First-principles data

| Formula | Space group | Case | Method | Remark | Result | experiment |
|---|---|---|---|---|---|---|
| Co2 V3 | C2/c, monoclinic | - | HSE06 hybrid DFT | - | DOS near EF (about ±0.2 eV) 0.659 states/eV per atom | - |
| Co1 Ge1 Pt1 Si1 | Pm, monoclinic | - | DFT (PBEsol) | - | DOS near EF (about ±0.2 eV) 0.254 states/eV per atom | - |
| Mo1 Nb2 Te6 | C2/m, monoclinic | biaxial ε∥ = +1%, (100) plane | r2SCAN+D3(BJ) | doubtful | DOS near EF (about ±0.2 eV) 0.294 states/eV per atom | - |
| ordered SnS0.5Se1.5 | P3m1, trigonal | in the W2SSe3 lattice | r2SCAN-L | - | DOS near EF (about ±0.2 eV) 0.540 states/eV per atom | - |
| Cu1 Mg1 Se4 Zn2 | I-42m, tetragonal | - | DFT-LDA | - | DOS near EF (about ±0.2 eV) 0.603 states/eV per atom | - |
| C1 Si1 Zr2 | P63/mmc, hexagonal | - | r2SCAN meta-GGA | - | DOS near EF (about ±0.2 eV) 0.359 states/eV per atom | - |
| Fe2 Ni3 Pd4 | C2/m, monoclinic | - | r2SCAN meta-GGA | - | DOS near EF (about ±0.2 eV) 0.749 states/eV per atom; spin polarization near the Fermi level -71.21 %; maximum local spin moment 3.394 μ_B | - |
| alpha-WB | I41/amd | - | r2SCAN+rVV10 | - | DOS near EF (about ±0.2 eV) 0.276 states/eV per atom | - |
| B2 La2 N2 Ni1 Rh1 | P-4m2, tetragonal | - | TM | - | DOS near EF (about ±0.2 eV) 0.292 states/eV per atom | - |
| In1 Pd1 U1 | P-62m, hexagonal | - | optB88-vdW+SOC | - | DOS near EF (about ±0.2 eV) 1.873 states/eV per atom; maximum local spin moment 1.857 μ_B; largest orbital moment magnitude on any atom 2.438 μ_B | ordered moment = 1.5 μB (ZrNiAl type, single crystal, for U, square-up +-++- structure below 8.5 K, neutron diffraction) |
| Bi1 O6 Pb2 Ta1 | P4/mmm, tetragonal | at 2 GPa | r2SCAN meta-GGA | - | DOS near EF (about ±0.2 eV) 0.170 states/eV per atom | - |
| In1 Pt3 | I4/mmm, tetragonal | uniaxially strained by +2.4% along [110], zero transverse strain | r2SCAN meta-GGA | - | DOS near EF (about ±0.2 eV) 0.852 states/eV per atom; average vF 3.502 10⁵ m/s; energy difference ΔE with respect to the unstrained lattice 7.727 meV per atom; uniaxial stress (+ tensile, − compressive) 5.982 GPa | - |